Computed values

Formula  Symmetry  Case  Method  Remark  Result
Sn3SiS6  R3  -  GW (G₀W₀@HSE06)  -  calculated electronic band gap 1.53 eV
Sc6Zn6Sn2Si  C2/m  -  SCAN  -  DOS within ~0.4 eV of EF 0.647 states/eV per atom
Ruddlesden-Popper Ba2SnO4  I4/mmm  Sn-site Pb (Pb_Sn), substituted fraction x = 1/5  DFT (PBEsol)  -  energy of substitution 2.74 eV
Sn3GeO8  Cm  -  HSE06 hybrid DFT  -  calculated largest Eg near the Fermi energy 3.754 eV; calculated HOMO-LUMO energy gap ΔEHL 3.754 eV
GaBiO4  Cmmm  (010) surface, 10.1 Å film  HSE06 hybrid DFT  -  IP 8.76 eV
(001)-oriented Tl2ZnF4 surface  I4/mmm  13.8 Å thin film  HSE06 hybrid DFT  -  specific surface energy 0.05 J m⁻²
MgCdS2  R3m  neutral Mg self-interstitial (Mg_i), 32-atom simulation cell, with respect to the elemental phases  MS-PBEl  doubtful: it includes the strain energy of another functional's geometry  defect formation enthalpy ΔHf 1.83 eV
Ti2CSb  R-3m  -  PBEsol+U  -  DOS within ~0.4 eV of EF 0.801 states/eV per atom
(010)-oriented Hg3S2Te surface  Cc  19.4 Å thin film  DFT (PBEsol)  -  IP 5.19 eV
Au5Cu  -  (010) slab, ~8 Å thick ({11-20} of the parent hexagonal lattice), outermost Au replaced by Ag  HISS  doubtful  DOS within ~0.2 eV of EF 0.303 states/eV per atom
Ba2CuZn  P63/mmc  -  DFT (PBEsol)  -  enthalpy of formation -0.11 eV atom⁻¹
Sr3Au9Ag2  C2/m  -  r2SCAN+rVV10  -  DOS within ~0.4 eV of EF 0.264 states/eV per atom
MgZnScAs2  P3m1  -  HSE06 hybrid DFT  -  calculated electronic band gap 0.00 eV
CrTi2ZrN4  R3m  C substituting for N (next to 3 Cr and 3 Ti), 1 in 16  HSEsol  -  net spin magnetic moment per cell 8.154 μB; maximum atom-resolved spin moment 2.417 μB
TiV5Sb2  P-4m2  neutral Sb-on-Ti antisite defect (Sb_Ti), 32-site supercell  rMS-RPBEl  -  DOS within ~0.4 eV of EF 0.851 states/eV per atom
(001)-oriented BaMgS2 surface  Pnma  6.9 Å thin film  HSE06 hybrid DFT  -  calculated minimum direct band gap 3.346 eV
(010)-oriented InCu3O2 surface  Cmce  11.0 Å thin film  HSE06 hybrid DFT  doubtful: it includes the strain energy of another functional's geometry  specific surface energy 0.11 J m⁻²
Ti2WGe2  P4/mbm  -  HSE06 hybrid DFT  -  DOS within ~0.4 eV of EF 0.314 states/eV per atom
(10-10)-oriented Ru5Ir surface  P-62m  4.0 Å thin film  SCAN+rVV10  -  calculated electronic band gap 0.00 eV
Ge2Sb4SeTe7  Pm  Sb-site Bi (Bi_Sb) (site 3 of 4), substituted fraction x = 1/8  HISS+SOC  -  calculated HOMO-LUMO energy gap ΔEHL 0.000 eV
(10-11)-oriented HfCu2 surface  P6/mmm  20.1 Å thin film  DFT (PBEsol)  -  specific surface energy 1.89 J m⁻²
PVS4  C2/m  free-standing 2D crystal, 1L  r2SCAN+D3(BJ)  doubtful  IP 5.77 eV
TiTa2  I4/mmm  (110) surface, 11.6 Å film  HSE06 hybrid DFT  -  DOS within ~0.2 eV of EF 1.109 states/eV per atom
ZrTi2Pd3GeSi2  Cm  -  optPBE-vdW  doubtful: it includes the strain energy of another functional's geometry  mixing energy relative to Ti3Pd3GeSi2 and Zr3Pd3GeSi2 in the Imm2 structure 9.669 meV atom⁻¹
CsZnAgS2  Cmme  -  r2SCAN meta-GGA  -  strong-absorption onset (α = 10 μm⁻¹) 3.491 eV; reflectance at 589 nm 16.63 %; refractive index at 589 nm 2.377; imaginary part of the refractive index at 589 nm 0.000; refractive index at 193 nm 1.943; imaginary part of the refractive index at 193 nm 1.436
(10-10)-oriented Mg6RhBi2 surface  P-62m  21.1 Å thin film  HSE06 hybrid DFT  -  calculated electronic band gap 0.00 eV
MgCd3Te4  Cm  Cd-site Ga (Ga_Cd) (site 2 of 3), substituted fraction x = 1/12  PBE0  doubtful  calculated largest Eg near the Fermi energy 1.003 eV; net spin magnetic moment per cell 0.500 μB; maximum atom-resolved spin moment 0.130 μB
Ti2V2Cr  Fmmm  -  HSE06 hybrid DFT  -  volume 14.3 Å³ per atom
La5Au  P4/mmm  -  SevenNet-0 (machine-learned potential)  -  lowest ω_opt(Γ) (< 0 if imaginary) 18.87 cm^-1
Sb2AsS2  C2/m  Sb-site Ca (Ca_Sb) (3-fold site), substituted fraction x = 1/12  PET-OMAD-S+D3(BJ) (machine-learned potential)  -  energy of substitution -2.63 eV
MnPd4CuNi3  Fmm2  -  MACE-MPA-0 (machine-learned potential)  -  enthalpy of formation -0.07 eV atom⁻¹
TaNb2Mo5  I4/mmm  neutral Mo vacancy defect (v_Mo) (next to 2 Mo, 4 Nb and 2 Ta), 32-site supercell  r2SCAN+D3(BJ)-ATM  -  DOS within ~0.4 eV of EF 0.656 states/eV per atom